We ran PET-OMat-S (machine-learned potential) on CuGeP₂ [I-42d, tetragonal] (-1% biaxial strain in the (001) plane) and found that its lowest Γ-point phonon frequency excluding acoustic modes (imaginary reported as negative) is 95.37 cm-1.
We ran r2SCAN on strontium gold silicide (SrAuSi) [Pmma, orthorhombic] and found that its heat of formation is -0.66 eV per atom.
When InBSb₂ [P-4m2, tetragonal] (+0.8% uniaxial strain along [001]) is calculated with PBEsol, the average volume per atom is 25.4 Å³ per atom.
When ZrPt8 [I4/mmm] (on the lattice of WPt8) is calculated with r2SCAN+SOC, the density of electronic states g(E) within roughly 0.2 eV on either side of the Fermi level is 0.847 states/eV per atom.